{"compound": "TiV2Cr", "space_group": "Immm", "method": "DFT (r2SCAN)", "shear modulus G [GPa]": 54, "Young's modulus [GPa]": 139}